Calculated properties

Formula & Case & Method & Remark & Result \\
\hline
N$_{2}$ on an unsupported h-BN monolayer & adsorbed without dissociation, 0.74/nm² & RPBE-D3//r2SCAN+rVV10 & not checked against measurements & adsorption energy, defined as E(adsorbate/surface) − E(surface) − E(free adsorbate) -0.11 eV \\
AsH$_{3}$ on CH$_{3}$-passivated amorphous SiO$_{2}$ with 4.1 Si-bound CH$_{3}$ groups per square nanometre & adsorbed without dissociation, 0.69/nm² & rev-vdW-DF2//r2SCAN+rVV10 & not checked against measurements; one small patch, and a learned potential made the glass & adsorption energy, defined as E(adsorbate/surface) − E(surface) − E(free adsorbate) -0.29 eV \\
MoOBr$_{2}$ on Si-terminated tetragonal MoSi$_{2}$(112) & - & RPBE//rev-vdW-DF2 & the same calculation in rev-vdW-DF2 missed its lab check; some starts fell apart, so it may be short-lived & energy of adsorption (negative = exothermic) -2.73 eV; ΔE$_{f}$ [Mo(s), HBr(g), H$_{2}$O(g), H$_{2}$(g) reference] -2.32 eV \\
NF3 adsorbed on 4H-SiC(0001), with one OH on each top Si atom & coverage 1.02 per nm², intact & ωB97M-V//r2SCAN+rVV10 & not checked against measurements; an idealized termination & adsorption energy, defined as E(adsorbate/surface) − E(surface) − E(free adsorbate) -0.21 eV \\
CH$_{3}$CHCH$_{2}$/Ru(10-11) & - & r2SCAN+rVV10//rev-vdW-DF2 & the same calculation in rev-vdW-DF2 missed its lab check & energy of adsorption (negative = exothermic) -1.91 eV; formation energy (reference species: CH$_{4}$(g), H$_{2}$(g)) 1.26 eV \\
CH3F adsorbed on Si-terminated C49-TiSi2(021) (axes a < c < b) & - & optB88-vdW//rev-vdW-DF2 & the same calculation in rev-vdW-DF2 missed its lab check & energy of adsorption (negative = exothermic) -0.24 eV; E$_{f}$ [CH$_{4}$(g)/HF(g)/H$_{2}$(g) reference] 0.84 eV \\
H$_{2}$S/hexagonal La$_{2}$O$_{3}$(0001) (clean) & adsorbed without dissociation, 0.83/nm² & RPA+rSE@PBEsol//r2SCAN+rVV10 & not checked against measurements; at best metastable, as a reacted form is lower in r2SCAN+rVV10 & adsorption energy, defined as E(adsorbate/surface) − E(surface) − E(free adsorbate) -0.39 eV \\
adsorbed NO on the hydroxylated (-111) surface of monoclinic HfO$_{2}$, with 2.3 terminal and 2.3 bridging OH groups per nm² & adsorbed without dissociation, 0.76/nm² & RPBE-D3//r2SCAN+rVV10 & not checked against measurements & adsorption energy, defined as E(adsorbate/surface) − E(surface) − E(free adsorbate) -0.38 eV \\
Al(N(CH$_{3}$)$_{2}$)Br$_{2}$ on the Al-terminated γ-TiAl(110) surface & - & rev-vdW-DF2 & this method missed its lab check & energy of adsorption (negative = exothermic) -2.52 eV; formation energy (reference states: Al(s), HBr(g), CH$_{4}$(g), NH$_{3}$(g), H$_{2}$(g)) -3.04 eV \\
RuCp2 adsorbed on bare α-Al2O3(0001) & adsorbed without dissociation, 0.73/nm² & RPA@PBEsol//r2SCAN+rVV10 & not checked against measurements & adsorption energy, defined as E(adsorbate/surface) − E(surface) − E(free adsorbate) -1.06 eV \\
adsorbed SiBr$_{2}$ on Si-terminated NbSi$_{2}$(10-12) & - & rev-vdW-DF2 & this method missed its lab check & energy of adsorption (negative = exothermic) -2.10 eV; E$_{f}$ [HBr(g)/SiH$_{4}$(g)/H$_{2}$(g) reference] -2.32 eV \\
adsorbed AlI$_{3}$ on Al-terminated Al$_{3}$Ta(110) & - & optB88-vdW//rev-vdW-DF2 & the same calculation in rev-vdW-DF2 missed its lab check & energy of adsorption (negative = exothermic) -2.60 eV; ΔE$_{f}$ (vs. Al(s), HI(g), H$_{2}$(g)) -5.55 eV \\